First-principles data

Nb2NiSe2S4 (space group C2/m); r²SCAN+rVV10; K0: 46 GPa